DFT results

| Crystal | System | Functional | Remark | Initial-state Zn 1s core-level binding energy shift relative to the Zn average in the defect-free film [eV] | Initial-state ΔBE(Zn 1s) vs. the same atom without the defect [eV] |
|---|---|---|---|---|---|
| amorphous InGaZnO4 of low density (4.75 g/cm³) | Zn atom (bonded to 4 O; 2.39 Å from the defect) at interstitial H (charge +1; as a hydroxyl; nearest metals Zn at 2.4 Å, Ga at 2.5 Å, Ga at 2.6 Å, In at 2.8 Å and In at 3.0 Å) | r²SCAN | not checked against measurements; a learned potential made the glass; includes a lasting rearrangement of the glass; without the cell's charged background, about 0.2 eV higher per unit of positive charge; with the core hole its sign may differ | 0.43 | 0.50 |